First-principles data

ωB97M-V/SMD//B3LYP-D4 gives Si–Si bond scission in SiH3-SiH3 (Si cluster model) by aqueous OH⁻ (cluster-continuum, 1 added explicit waters, etchant at 1 M, addition–elimination via an adduct) (remark: this method missed its lab check; with so few waters the separated reactants lie too high, so the etchant seems too reactive) an electronic energy change from the isolated reactants to the product complex of -127.4 kJ/mol.

rev-vdW-DF2 predicts that the Si/Ti-terminated C54-TiSi2(131) surface with one top-plane Si atom replaced by Ni (lattice parameters a < b < c, Ni moves off the lattice site on relaxation) (remark: this method missed its lab check on pure metals) has a substitution energy E_sub (Ni from FM bulk Ni, Si to bulk Si) of 0.82 eV and a segregation energy relative to the equivalent site 4.6 Å below the surface (negative if this site is favored) of -0.30 eV.

r2SCAN+rVV10//rev-vdW-DF2 gives Ru(CH2CHCHCH2)(PhEt) adsorbed on Ru(0001) precovered with 7.5 O per nm² (1.59 nm² cell, PhEt: ethylbenzene) (remark: the same calculation in rev-vdW-DF2 missed its lab check on clean surfaces; an adsorbate's ring lies on the surface, and has nearly left its metal; an adsorbed state may be short-lived) an adsorbate binding energy (negative = attractive) of -2.85 eV.

r2SCAN+rVV10 gives the reaction Ge-O + CH3OH → Ge-OCH3 + H-O of one molecule with one Ge-O bond in glassy GeO2 (attack on the Ge of an GeO4 unit at one 1.77 Å bond chosen for a low saddle point, leaving O shared by 2 Ge with a bridging angle of 124°) (remark: a learned potential made the glass) a ΔE_ZPE at the TS (vs. free gas + empty glass) of -0.05 eV and a ZPVE contribution to the reaction energy ΔE_r (w.r.t. the gas-phase reactant and guest-free glass) of 0.05 eV.